Formula & Symmetry & Case & Functional & Remark & Result & experiment \\
\hline
SiGe₃N₄O₂ & P1, no. 1 & selenium-for-nitrogen substitution (site 2 of 4), 1-in-12 replacement & PET-OMat-S+D3(BJ) (machine-learned potential) & - & substitution energy 2.76 eV & - \\
SnGe₂SeTe₂(010) slab & Cm, no. 8 & 10.4 Å thick film & PW91 & - & VBM depth below vacuum 4.58 eV & - \\
CdSnPAs & R3m, no. 160 & - & GGA-PBEsol & - & near-Fermi-level density of states (DOS, window half-width ≈ 0.2 eV) 0.233 states/eV per atom; mean magnitude of the group velocity on the Fermi surface 3.783 10⁵ m/s & - \\
BiSbSeTe₂ & R3m, no. 160 & two-dimensional crystal, 1-layer slab & PBE+D3(BJ) & - & cleaving energy 0.47 J m-2 & - \\
TaWS₃Se & P3m1, no. 156 & neutral selenium vacancy, 24-atom supercell & r2SCAN meta-GGA & doubtful & near-Fermi-level density of states (DOS, window half-width ≈ 0.4 eV) 0.383 states/eV per atom & - \\
zinc-blende indium monoarsenide & F-43m, no. 216 & - & HSE06 hybrid DFT & - & theoretical min. direct gap 0.437 eV & band gap 0.35 eV (bulk) \\
MgScAlO₄ & R3m, no. 160 & - & HSE06 hybrid DFT & - & theoretical widest band gap in the vicinity of the Fermi level 5.905 eV; theoretical E_gap (HOMO-LUMO) 5.905 eV & - \\
rutile (titanium(IV) oxide) & - & (100) surface, 11.5 Å thick film & GGA-PBE & - & surface formation energy 0.64 J m-2 & TiO2 (rutile, P42/mnm): mean surface energy 2.2 J/m² (anhydrous surface) \\
wurtzite gallium mononitride(10-10) slab & P6₃mc, no. 186 & 11.2 Å thick film & GGA-PBE & - & VBM depth below vacuum 5.68 eV & GaN (P63mc): ionisation energy 7.5 eV (p-type; sum of electron affinity and band gap) \\
Hf2Mo2C3 & R3m & neutral Hf vacancy (3-fold site), 28-atom cell & GGA-PBEsol & - & near-Fermi-level density of states (DOS, window half-width ≈ 0.4 eV) 0.474 states/eV per atom & - \\
Ge9SnSi2 & Cm & - & r2SCAN meta-GGA & - & D_calc 4.944 g cm⁻³; average nearest-neighbor distance ⟨d_NN⟩ 2.441 Å; lattice constant a 14.98 Å; cell length b 4.016 Å; cell length c 9.628 Å; β (conventional cell) 106.0 ° & - \\
Na₂Au₂PbGe & Cm, no. 8 & - & GGA-PBE & - & minimum interatomic distance 2.568 Å & - \\